Within PBEsol ΔSCF on r2SCAN+rVV10 geometries, a surface N atom (bonded to H and Si, and to Si of the adsorbate; accepting an H bond from N, donating an H bond to N; 0.1 Å above the adsorbate-free surface's top heavy atom) beside the adsorbed product of the step N-H* + SiMe3(NMe2) → N-SiMe3* + HNMe2 on β-Si3N4(10-10) (4.5 NH2/nm², 4.5 NH/nm²) (coverage 0.76 per nm²) (remark: its lab check passed, but had no case like this; the product may have lower forms) is found to have a N 1s binding energy (referenced to the vacuum level of the adsorbate-free surface, calibrated to one measured line) of 401.81 eV and a N 1s core-level shift with respect to the substrate line of 0.33 eV.
An N atom (in a molecule with no bond to the surface; bonded to 2 C and Si; one of 2 alike) of intact adsorbed SiH(NMe2)3 on silanol-terminated SiO2 (α-cristobalite, (101) face) with 4.9 single ≡Si–OH sites per nm² (coverage 0.61 per nm²) was studied in PBEsol ΔSCF on r2SCAN+rVV10 geometries (remark: its lab check passed, but had no case like this), where its N 1s binding energy (referenced to the vacuum level of the adsorbate-free surface, calibrated to one measured line) equals 403.88 eV.